Computed values

(111)-oriented polar orthorhombic HfO$_{2}$ (space group Pca2_1) between short-circuited (0001)-oriented ruthenium electrodes, 6 cation planes thick, hcp Ru strained to fit the film, abrupt single-domain model, polarization counted from cubic fluorite, with 1/2 O added for each outermost cation at its top interface, polarized toward the top interface; PBEsol on r2SCAN+rVV10 geometries (remark: not checked against measurements; includes any change in the interface's reconstruction); energy change from the stoichiometric interface (relative to O2 at 0 K, uncorrected) -3.10 eV per O added